Simulation summary

* inward diffusion of O at the Al-terminated γ-TiAl(110) surface, indices of the four-atom cell, the most weakly bound atom of an adsorbed layer of 4.4 O atoms/nm² (3 per cell), with the others left on the surface, from its most stable site on the surface to that up to 2.15 Å deep: BEEF-vdW + harmonic transition-state theory on rescaled rev-vdW-DF2 geometries and vibrations (remark: not checked against measurements; the shallow and deep sites lie at nearly one depth) decimal logarithm of the rate constant k in reciprocal seconds at 200 °C -4.4, decimal logarithm of the rate constant k in reciprocal seconds at 300 °C -1.3, decimal logarithm of the rate constant k in reciprocal seconds at 400 °C 0.8
* CH₃C(O)CCHC(CCH)CH(C)CH₂* fragmentation step giving CH₂CH(C)C(CCH)CHC* + CH₃CO* on an Ru(101̄5) slab: harmonic transition-state theory on rev-vdW-DF2 (remark: this method missed its lab check on barriers) 200 °C forward rate constant, log10(k/s⁻¹) 6.3, 300 °C forward rate constant, log10(k/s⁻¹) 7.5, 400 °C forward rate constant, log10(k/s⁻¹) 8.3, base-10 logarithm of the per-site reverse rate constant in s⁻¹ at 300 °C and unit coverages 7.9
* polar Pca2₁ HfO₂ containing Sr on 3.12% of cation sites together with compensating O-site vacancies on 1.56% of O sites, (001) growth plane, +2% biaxial strain, disorder represented by a single quasi-random Hf₃₁SrO₆₃ supercell: r2SCAN+rVV10 average Bader charge of Sr 1.60 e, average Bader charge of Hf 2.73 e, average Bader charge of O -1.37 e
* zincblende aluminum phosphide, Mo_Al: DFT-r2SCAN Bader charge of the Mo atom in charge state +1 1.09 e
* Mo(OH)Cl₄* fragmentation step giving MoCl₄* + OH* on an Mo(111) slab: r2SCAN+rVV10//rev-vdW-DF2 (remark: this method puts whole depositions too far uphill) reaction energy for separately adsorbed reactants and products 0.23 eV
* a regular O atom near the interface of HfO2/SiO2 on Si(001), 1.0 Å into the amorphous SiO2 from interface 1, the upper (001) face of Si against SiO2, total charge +1, reaction: H in a bond of the channel → H on the interface's O: HISS (remark: one path at one site in one model; the reactants have a lower arrangement; not checked against measurements) forward barrier height 1.49 eV, ΔE = E_final − E_initial 0.11 eV
* TaSi2 [P6222], Si on Ta's site at the stacking fault on (0001), with a shift of 1/6[2-1-10]: DFT-r2SCAN (remark: not checked against measurements; a lower structure may be missing) ΔE_seg (site adjacent to the fault plane, nearest position, negative = segregation favored) -0.051 eV, change in fault energy per 1% of sites, estimated for a dilute random solid solution 0.9 mJ/m²
* Si vacancy with added H near the interface of SiO2 on the polar faces of 4H-SiC, Si-face (0001) 4H-SiC under study at interface 1 with SiO₂, defect depth 3.2 Å in the 4H-SiC: DFT-r2SCAN (remark: one site in one model; this method missed its lab check) C-H bond length, charge state -1 1.097 angstrom, harmonic ν(C-H) at charge state -1 2994 cm^-1, anharmonic C-H stretch wavenumber, charge state -1 2851 cm^-1, harmonic ν̃(C–D) for defect charge -1 2198 cm^-1, anharmonic C-D LVM wavenumber, q = -1 2121 cm^-1
* gas-phase reaction WOBr4 + NH3 → WOBr3(NH2) + HBr: transition-state theory on ωB97M(2)//ωB97M-V (remark: not checked against measurements; the program warned about an electronic state; the barrier from the reactants' complex may be much higher) log10 of the rate per molecule in s⁻¹ at a co-reactant partial pressure of 100 Pa and 200 °C -4.5, log10 of the rate per molecule in s⁻¹ at a co-reactant partial pressure of 100 Pa and 300 °C -3.3, log10 of the rate per molecule in s⁻¹ at a co-reactant partial pressure of 100 Pa and 400 °C -2.5
* amorphous InGaZnO4 of low density (4.75 g/cm³), O atom (bonded to 1 In and 2 Ga; 2.80 Å from the defect) at an O vacancy holding one H (charge +1; as H on metal; the missing O was bonded to 1 In, 1 Ga and 1 Zn; nearest metals Zn at 1.8 Å, Ga at 2.2 Å, In at 2.2 Å, Ga at 3.2 Å and Zn at 3.7 Å): DFT-r2SCAN (remark: such values missed their lab check; a learned potential made the glass) ¹⁷O quadrupolar coupling constant C_Q 5.18 MHz, electric-field-gradient (EFG) asymmetry η 0.81
* gas-phase reaction TeMe2 → TeMe + Me: a collision-limit estimate on ωB97M(2)//PBE0-D3(BJ) (remark: not checked against measurements; spin-orbit coupling is treated only roughly) log10 of an upper bound on the high-pressure rate constant in s⁻¹ at 200 °C -7.2, log10 of an upper bound on the high-pressure rate constant in s⁻¹ at 300 °C -2.9, log10 of an upper bound on the high-pressure rate constant in s⁻¹ at 400 °C 0.1
* amorphous phase of In-Ga-Zn-O with 2:1:2 cation stoichiometry, Zn atom (bonded to 4 O; 4.00 Å from the defect) at an O vacancy (charge +2; the missing O was bonded to 2 In and 1 Zn; nearest metals In at 2.1 Å, In at 2.4 Å, Zn at 2.7 Å, Ga at 3.1 Å and Zn at 3.4 Å): HSE06 on r2SCAN geometries (remark: such values missed their lab check; a learned potential made the glass) electric quadrupole interaction constant C_Q(⁶⁷Zn) 27.4 MHz
* amorphous SiO₂ film surface with an areal OH density of 4.1/nm², reaction Ru(dmbd)(CO)3 → Ru(dmbd)(CO)2* + CO (Ru(dmbd)(CO)3 = tricarbonyl(2,3-dimethylbutadiene)ruthenium) at a full inhibitor layer of trimethoxy(propyl)silane (bound by Si(nPr)(OMe)3 + H* → SiC5H13O2* + CH4O; 2.8 per nm²), less one molecule per cell,, at a gas pressure of 10 Pa, in a 1.45 nm² simulation cell: transition-state theory on optB88-vdW//r2SCAN+rVV10 (remark: not checked against measurements; a spectator ligand has slipped on or left its metal; from a constrained structure, not a true saddle; one patch of a glass that a learned potential made; the products lie above the transition state; the separated products may be too high; the slab has a lower form; with estimated vibrations) common logarithm of the net per-site reaction rate in s⁻¹ at 150 °C, competition from other reactions ignored -19.8, common logarithm of the net per-site reaction rate in s⁻¹ at 250 °C, competition from other reactions ignored -16.1, common logarithm of the net per-site reaction rate in s⁻¹ at 350 °C, competition from other reactions ignored -13.7
* tantalum-doped 2H-WS₂ (P63/mmc) at a doping level of 7.7×10²⁰ atoms/cm³ (4.17% W-site substitution), bulk layered compound, periodic impurities in the neutral charge state, lattice vectors from r2SCAN+rVV10 before doping, SOC off: HSE06 on r2SCAN+rVV10 geometries (remark: not checked against measurements) energy of the conduction valley at 0.25 of the way from K to H relative to the band edge (undoped host) 0.122 eV, change on doping in the energy of the conduction valley at 0.25 of the way from K to H relative to the band edge 0.021 eV
* single Rh atom adsorbed on TiN(111) with a complete O overlayer at the bulk-continuation N sites: transition-state theory on RPBE with r2SCAN+rVV10's prefactor (remark: the same calculation in r2SCAN+rVV10 missed its lab check on barriers; an idealized termination; only a scale, as the barrier is under 3 kT) k_hop per path along the easiest direction (T = 400 °C) 2.3e+11 s⁻¹
* AlN in the flat-layer P6_3/mmc-type hexagonal structure (planarity imposed), 16.7% of cation sites occupied by In, 0 GPa, Al₄₀In₈N₄₈ quasirandom supercell, single configuration: DFT-PBEsol (remark: not checked against measurements) a-axis length 3.366 angstrom, lattice constant c 4.333 angstrom
* amorphous indium zinc oxide with an atomic In:Zn ratio of 1:3, O atom (bonded to 2 In and 2 Zn; 3.64 Å from the defect) at an O vacancy (charge 0; the missing O was bonded to 1 In and 3 Zn; nearest metals Zn at 1.7 Å, In at 1.9 Å, Zn at 1.9 Å, Zn at 2.2 Å and Zn at 3.0 Å): DFT-r2SCAN (remark: not checked against measurements; a learned potential made the glass; it may ionize in a larger cell; with the core hole its sign may differ) ΔE_B(O 1s, initial state) with respect to the pristine-film O average -0.01 eV, O 1s binding energy shift in the initial-state approximation, relative to the same atom without the defect -0.19 eV
* clean Co(0001), surface Co atom (bonded to 9 Co, and to Cl of the adsorbate; 0.1 Å above the adsorbate-free surface's top heavy atom; one of 5 alike) beside reacted SiCl4 (split into Cl2Si (on Co) and 2 × Cl (on Co)), coverage 1.19 × 10¹⁴ cm⁻²: PBEsol ΔSCF on r2SCAN+rVV10 geometries (remark: its lab check passed, but had no case like this; its calibration, in a metal, may not carry over; other products may be lower; about the mean of a spin-split line) Co 2p3/2 core-level binding energy relative to E_F (calibrated against one experimental peak) 778.14 eV
* bare TiSi₂(001) in the C54 phase, reaction Ru(cymene)(chd) → Ru(chd)* + cymene* (Ru(cymene)(chd) = (1,3-cyclohexadiene)(p-cymene)ruthenium), 1.57 nm² periodic slab model: r2SCAN+rVV10 (remark: other bonds change too; the saddle covers only part of the step; the saddle may be that of another motion; the slab has a lower form) Bader charge of the reacting Ti atom at the transition state 1.33 e, Bader charge of the reacting Si atom at the transition state -0.11 e, Bader charge of the reacting Ru atom at the transition state -0.23 e
* alpha-Al2O3 [R-3c], interstitial C, charge +2, atom: O with 1 C at 1.51 Å and 3 Al at 1.96 to 2.05 Å, 1.5 Å from the defect: DFT-r2SCAN (remark: metastable, as the same atoms form a lower defect) QTAIM atomic charge of O in the ground state -1.43 e, Δq_Bader(O) relative to the pristine bulk 0.24 e
* Si adlayer on the mixed Co/Si-terminated CoSi₂(110) surface, periodic surface cell of 1.21 square nanometres: optB88-vdW//rev-vdW-DF2 (remark: not checked against measurements; lies above a mixture of thinner and denser layers in rev-vdW-DF2) average formation energy per adsorbate with respect to SiH₄ and H₂ gases, 2.5 adsorbates/nm² -0.15 eV, average formation energy per adsorbate with respect to SiH₄ and H₂ gases, 4.9 adsorbates/nm² -0.17 eV, average formation energy per adsorbate with respect to SiH₄ and H₂ gases, 7.4 adsorbates/nm² -0.17 eV, average formation energy per adsorbate with respect to SiH₄ and H₂ gases, 9.9 adsorbates/nm² -0.18 eV
* β-Si3N4 [P63/m], C on Si's site next to a vacancy of N, charge +1, on the N site with 3 Si at 1.73 Å, atom: Si with 3 N at 1.74 to 1.76 Å, 1.6 Å from the defect: PBEsol ΔSCF on r2SCAN geometries (remark: such values missed their lab check; the frozen core may make Si's shifts 10 to 20% too large) change in silicon 2p binding energy from its perfect-crystal value 0.05 eV
* clean Cu(111), reaction [C4H9S]* + Zr(NMe2)4 → NMe2* + [C4H9S]Zr(NMe2)3 (Zr(NMe2)4 = tetrakis(dimethylamido)zirconium) at a full inhibitor layer of butanethiol (bound by BuSH → C4H9S* + ½ H2; 6.1 per nm²), less one molecule per cell,, at a gas pressure of 10 Pa, in a 1.48 nm² simulation cell: transition-state theory on optB88-vdW//r2SCAN+rVV10 (remark: not checked against measurements; a higher saddle may lie on the way; a surface atom is drawn up, over an unknown barrier; an inhibitor lifts off the surface, over an unknown barrier; from a constrained structure, not a true saddle; the separated products may be too high; the true top may be higher; with estimated vibrations) common logarithm of the net per-site reaction rate in s⁻¹ at 150 °C, competition from other reactions ignored -21.4, common logarithm of the net per-site reaction rate in s⁻¹ at 250 °C, competition from other reactions ignored -18.2, common logarithm of the net per-site reaction rate in s⁻¹ at 350 °C, competition from other reactions ignored -16.0
* H–Si(100)(2×1) with one Si–H bond per dimer atom, surface Si atom (bonded to 3 Si, and to Al of the adsorbate; 0.1 Å above the adsorbate-free surface's top heavy atom) beside reacted Al(NMe2)3 (turned into C6H19AlN3 (with H from the slab, on Si)), coverage 0.85 × 10¹⁴ cm⁻²: r2SCAN+rVV10 (remark: other products may be lower) length of the shortest silicon–silicon bond 2.37 angstrom, maximum Si–Si bond length 2.42 angstrom, interatomic distance of the Si-Al bond (substrate to adsorbate) 2.49 angstrom